{"compound": "ordered Ir₂Si₀.₇₅Ge₀.₂₅", "space_group": "Pm, #6", "method": "r2SCAN+SOC", "calculated bandgap energy [eV]": 0.00}
{"compound": "intermetallic Ti₆Rh₇Al₁₆", "space_group": "Fm3̄m, #225", "system": "neutral Al vacancy defect (Vac_{Al}) (9-fold site), 29-site supercell, all Δμ = 0 relative to the elemental phases", "method": "SCAN", "remark": "doubtful: it includes the strain energy of another functional's geometry", "defect formation energy [eV]": 3.04}
{"compound": "LaPtGe₂ (lanthanum platinum germanide)", "space_group": "Cmcm, #63", "method": "PET-MAD-S 1.6 (machine-learned potential)", "ΔEf [eV per atom]": -0.99}
{"compound": "intermetallic Zr₆Ga₂Al", "system": "(10-10) film, around 13 Å in thickness, indices relative to the ordered structure's axes, outermost Ga exchanged for Si", "method": "hybrid DFT (HSE06)", "workfunction [eV]": 3.61}